Simulation summary

[r2SCAN+D4] TbHg2 in P6/mmm: elastic shear modulus = 36 GPa, E = 94 GPa